indium (In) [Im-3m] by r2SCAN meta-GGA -> density of states within about 0.2 eV of the Fermi level 0.462 states/eV per atom, elastic constant C11 39.13 GPa, elastic constant C12 43.16 GPa, elastic constant C44 6.65 GPa
CsLiCoF4 [P4/mmm] by GGA-PBE (remark: not the ground state) -> density of states within about 0.2 eV of the Fermi level 0.679 states/eV per atom, spin polarisation near the Fermi level -100 %, largest spin moment on one atom 2.533 μB
In4Ga3As3Sb4 [Cm], at 4.5 GPa by r2SCAN meta-GGA -> lattice constant a 18.61 Å, lattice constant b 4.278 Å, lattice constant c 10.42 Å, density 5.965 g/cm³, mean distance to the nearest neighbour 2.543 Å, shortest distance from In to its first shell of neighbours 2.586 Å
2H-gallium antimonide, +2.25% shear strain between [1-100] and [11-20] by GGA-PBEsol -> lowest optical phonon at the zone centre (negative if imaginary) 36.11 cm⁻¹
TiTa2Nb3N6 [Cm], +6.75% shear strain between [001] and [010] by WC -> density of states within about 0.4 eV of the Fermi level 0.365 states/eV per atom
WS2 [P63/mmc] by GLLB-SC -> theoretical band gap 1.37 eV; vs experimental value: band gap 1.4 eV (bulk, indirect)
InBSb2 [R3m], at 3 GPa by GGA-PBEsol -> volume 23.9 Å³ per atom
TiGe [P6_3/mmc] by GGA-PBE -> bulk modulus 82 GPa